Calculated properties

ZrFe4Al8 (I4/mmm), at 5 GPa
functional: MACE-MPA-0 (machine-learned potential)
Hill-averaged shear modulus G_H: 90.15 GPa
Hill-averaged Young's modulus: 225.8 GPa
elastic constant C11: 299.8 GPa
elastic constant C12: 44.07 GPa
elastic constant C13: 84.33 GPa
elastic constant C33: 353.5 GPa